{"formula": "zincite (zinc oxide)", "case": "Naᵢ center, in the q = +1 charge state", "xc": "DFT (PBEsol)", "d(Na–O) for the 3 closest O atoms [Å]": 2.14, "harmonic sodium–oxygen stretch constant for the 3 closest oxygen atoms [eV/Å²]": 4.2, "d(Na–Zn) for the 3 closest Zn atoms [Å]": 2.35, "harmonic sodium–zinc stretch constant for the 3 closest zinc atoms [eV/Å²]": 5.0, "d(Na–O) for the 4th–6th nearest O atoms [Å]": 2.36, "Na–O stretching force constant for the 4th to 6th nearest O atoms [eV/Å²]": 0.9}